Calculated properties

When an individual Mo ad-atom on Mo(110) whose topmost layer has one in four atoms replaced by Ta is calculated with PBEsol (remark: the same calculation in r2SCAN+rVV10 missed its lab check on metal adatoms; the added element's arrangement is assumed), the E_ad, free-atom reference (negative for exothermic adsorption) is -5.908 eV.
We ran RPBE on an individual W ad-atom on W(110) whose topmost layer has one in four atoms replaced by Ta (remark: the same calculation in r2SCAN+rVV10 missed its lab check on metal adatoms; the added element's arrangement is assumed) and found that its E_ad, free-atom reference (negative for exothermic adsorption) is -6.515 eV.
When a single Mo adatom on Cu(111) with Ni in a quarter of its top layer is calculated with r2SCAN+rVV10 (remark: this method missed its lab check on metal adatoms; the added element's arrangement is assumed), the E_ad, free-atom reference (negative for exothermic adsorption) is -2.894 eV.
When a single ruthenium atom on the (100) face of iridium is calculated with RPBE (remark: the same calculation in r2SCAN+rVV10 missed its lab check on metal adatoms), the E_ad, free-atom reference (negative for exothermic adsorption) is -5.332 eV.
When a single Pd adatom on clean TiN(100) is calculated with rev-vdW-DF2 (remark: the same calculation in r2SCAN+rVV10 missed its lab check on metal adatoms; the program warned about an electronic state), the E_ad, free-atom reference (negative for exothermic adsorption) is -2.635 eV.
We ran PBEsol on a single molybdenum atom on the (10-10) face of ruthenium (remark: the same calculation in r2SCAN+rVV10 missed its lab check on metal adatoms) and found that its E_ad, free-atom reference (negative for exothermic adsorption) is -6.377 eV.
We ran r2SCAN+rVV10 on a single Mo adatom on Ta(110) with 0.25 ML Pd substituted into the top layer (remark: this method missed its lab check on metal adatoms; the added element's arrangement is assumed) and found that its E_ad, free-atom reference (negative for exothermic adsorption) is -4.552 eV.